La4Sc4Sb3As (Amm2) was studied in HSE06 (remark: doubtful: it includes the strain energy of another functional's geometry), where its formation energy equals -0.81 eV/atom.

Within rev-vdW-DF2, Sc2Se2S (R3m) is found to have a density of 4.031 g/cm³, a mean distance to the nearest neighbour of 2.601 Å, a lattice constant a of 3.809 Å, a lattice constant c of 27.54 Å and a mean distance from the Sc site to its 6 nearest neighbours of 2.689 Å.

Within rev-vdW-DF2, V5Al (C2/m) is found to have a density of states within about 0.2 eV of the Fermi level of 1.303 states/eV per atom.

PdNiPt2Zr4 (P1) was studied in PBEsol, where its density of states within about 0.4 eV of the Fermi level equals 0.804 states/eV per atom.

Within r2SCAN, TiTaSi3C5 (Cm) (uniaxial strain ∥ [001]: -2%) is found to have a density of states within about 0.2 eV of the Fermi level of 0.177 states/eV per atom, an energy relative to the unstrained cell of 5.425 meV/atom and a uniaxial stress, positive in tension of -7.256 GPa.

4H-Ge (P6_3/mmc) (uniaxial strain ∥ [0001]: +1%) was studied in HSE06, where its computed band gap equals 0.51 eV.

Within HSE06, AlB2-type PuB2 (uniaxial strain ∥ [0001]: +3%) (remark: not the ground state) is found to have a density of states within about 0.2 eV of the Fermi level of 0.480 states/eV per atom, a spin polarisation near the Fermi level of 17.03 % and a largest spin moment on one atom of 4.397 μB.

NaCdSi (P4/nmm) was studied in MACE-MPA-0 (machine-learned potential), where its formation energy equals 0.10 eV/atom.

InGaNSb (P3m1) was studied in PBEsol (remark: doubtful: the k-mesh, or the interpolation on it, may be too coarse), where its density of states within about 0.2 eV of the Fermi level equals 0.293 states/eV per atom.

Within HSE06+D3, C18H14O2Se2 (P-1) (biaxially strained by +1.5% in the (001) plane) is found to have a longest distance from C to its first shell of neighbours of 1.425 Å and a strain normal to the (001) plane of -1.690 %.

Within MS1, In3Fe2Mn (P4/mmm) (remark: not the ground state) is found to have a net magnetic moment of 1.39 μB/atom.

Within HSE06, AgRh2Ge (P4/mmm) (P4/mmm ordering, 67% unlike pairs) (remark: doubtful: it includes the strain energy of another functional's geometry) is found to have an energy relative to the Fm-3m order of 87.77 meV/atom.